Calculated properties

## LaSc2LuO6 [R32]
PBEsol results
hole effective mass (harmonic mean over directions): 0.811 m_0

## Y6ScGaN8 [C2/m], uniaxial [010] strain of +3%
PET-OMat-S+D3(BJ) (machine-learned potential) results
strain-induced change in total energy: 9.272 meV/atom
uniaxial normal stress (compression negative): 6.987 GPa

## BaZnSe2 [P3m1], at p = 2 GPa
PBEsol+D3 results
volume per atom: 29.6 Å3/atom

## Hf2Zr2SnS10 [P-3m1], +0.75% equibiaxial strain in (0001)
PBEsol results
m_e*: 0.54 m_0

## IrCu2 [P-3m1]
vdW-DF-cx results
volume per atom: 12.6 Å3/atom

## W3MoS4Se4 [P3m1], -3% equibiaxial strain in (0001)
PET-OMat-S+D3(BJ) (machine-learned potential) results
strain-induced change in total energy: 27.29 meV/atom
direction-averaged in-plane stress σ_ip (positive for tension): -8.185 GPa

## ordered Cd0.8Zn0.2Te [Imm2], -1% equibiaxial strain in (001)
r2SCAN results
volume per atom: 33.6 Å3/atom

## B2 CaCd
r2SCAN results
volume per atom: 28.0 Å3/atom